With r²SCAN+SOC, we obtain for MgNbCo₂ (Fm3̄m, cubic) a net magnetic moment of 0.3 μB/atom.
With vdW-DF, we obtain for Ag₂CuAu₃ (P3m1, trigonal) a density of states within about 0.2 eV of the Fermi level of 0.285 states/eV per atom.
Calculations on FeCoNi₂ (I4/mmm, tetragonal) ((001)-plane biaxial strain: +2.4%, cell clamped out of plane) with AM05 yield a net magnetic moment of 1.4 μB/atom.
Experiment gives unstrained WCo3 (DO19, P63/mmc) a = 5.12, c = 4.12 Å. Calculations on D019 WCo₃ (P6₃/mmc, hexagonal) (biaxial ε∥ = +2.4%, (0001) plane) with GGA-PBEsol yield a lattice constant a of 5.167 Å, a lattice constant c of 3.987 Å, a density of 12.99 g/cm³, a mean distance to the nearest neighbour of 2.477 Å, a shortest distance from Co to its first shell of neighbours of 2.464 Å and a longest distance from Co to its first shell of neighbours of 2.659 Å.